We ran r²SCAN on neutral titanium on the zirconium site (Ti_Zr) in tetragonal Ti₂ZrN₃ (I4/mmm) (calculated in a cell of 30 atoms) and found that its DOS within ~0.4 eV of EF is 0.406 states/eV per atom.

When rhombohedral ordered Hf₀.₈Zr₀.₂C (R-3m) is calculated with r²SCAN, the DOS within ~0.4 eV of EF is 0.130 states/eV per atom.